First-principles data

rhombohedral Sb2Te3, Ba_{Sb} center; DD-RSH-CAM; dNN(Ba–Te) at q = -1 3.32 Å; Ba off-site displacement, q = -1 0.14 Å
in-plane Si diffusion in the Σ5 (210)/[001] symmetric tilt GB of BCC W; DFT-r2SCAN (remark: this method missed its lab check; may depend on the cell's width); activation energy for diffusion along [001] (including any defect formation energy) 3.56 eV; minimum activation energy over directions, referenced to bulk diffusion -1.70 eV; difference between grain-boundary and bulk activation energies plus segregation energy (lowest-barrier direction) -3.99 eV